DFT results

Calculations on PtAl2 (Fm-3m) (fluorite-type structure, in tension along [110], other stresses relaxed) with r²SCAN yield a length of the most stretched Pt–Al bond at 0% tensile strain of 2.554 angstrom, a length of the most stretched Pt–Al bond at 1% tensile strain of 2.562 angstrom, a length of the most stretched Pt–Al bond at 2.5% tensile strain of 2.575 angstrom, a length of the most stretched Pt–Al bond at 5% tensile strain of 2.602 angstrom, a length of the most stretched Pt–Al bond at 7.5% tensile strain of 2.634 angstrom and a length of the most stretched Pt–Al bond at 10% tensile strain of 2.670 angstrom.